- WCo2B4 in Immm, no. 71, (001)-oriented surface: r2SCAN meta-GGA r2SCAN-calculated oxygen adsorption energy ΔE_O -0.46 eV
- YPdSn in Pnma, no. 62, (101)-oriented surface: r2SCAN meta-GGA surface energy 1.07 J m-2
- Ba3RhZn3 in Cmcm, no. 63: r2SCAN meta-GGA G-modulus 10 GPa, elastic modulus (E) 27 GPa
- LiBaSb in Pnma, no. 62: r2SCAN meta-GGA total magnetic moment per atom 0.00 Bohr magnetons per atom
- ZrRhGe in Pnma, no. 62, (201)-oriented surface: r2SCAN meta-GGA E_vac − E_F 3.99 eV
- Ti5Cu in Cmmm, no. 65, (010)-oriented surface: r2SCAN meta-GGA r2SCAN molecular adsorption energy of CH4 -0.18 eV
- CdAlSbS in R3m, no. 160, V_S^×: r2SCAN+rVV10 net magnetic moment of the vacancy supercell relative to the pristine supercell 0.00 μ_B
- monoclinic HfO2, V_Hf^×, hafnium chemical potential at its upper limit: r2SCAN meta-GGA defect formation enthalpy ΔH_f 15.47 eV